Computed values

compound, symmetry, method, total magnetic moment per atom [μB/atom]
Lu₃Sb₂Se, P-3m1, DFT-r2SCAN, 0.0
Zn₂SiS₄, I-42m, DFT-r2SCAN, 0.0
hexagonal Bi₂Ge₂Te₅, P-3m1, rev-vdW-DF2, 0.0
Ba4VN4, P-1, r2SCAN+rVV10, 0.0